Calculated properties

crystal, symmetry, case, theory, remark, substitution energy [eV]
marrite (AgPbAsS3), -, "point defect Cl_S (3-fold site), on 1 of 12 sublattice sites", r2SCAN+rVV10, -, -0.14
Sc3P, No. 62, "point defect Mg_Sc (3-fold site), on 1 of 24 sublattice sites", r2SCAN-L, doubtful: it includes the strain energy of another functional's geometry, 0.63
MgCoF5, No. 15, "point defect Sb_Mg, on 1 of 8 sublattice sites", r2SCAN+rVV10, not the ground state, 3.86
rhombohedral BaTiO3, No. 160, "point defect Cu_Ti, on 1 of 9 sublattice sites", r2SCAN+D3(BJ)-ATM, -, 10.39
Ag2MnSnS4, No. 121, "point defect Pb_Sn, on 1 of 4 sublattice sites", AM05, doubtful: it includes the strain energy of another functional's geometry, 0.54
TiV5, No. 12, "point defect Sc_Ti, on 1 of 4 sublattice sites", r2SCAN+D3(BJ)-ATM, -, 0.89
SrGa4O7, No. 15, "point defect Zn_Ga (site 1 of 2), on 1 of 8 sublattice sites", DFT-r2SCAN, -, 3.28
Ti4AlGeC2, No. 187, "point defect Si_Ge, on 1 of 4 sublattice sites", PET-MAD-S 1.6 (machine-learned potential), -, 0.11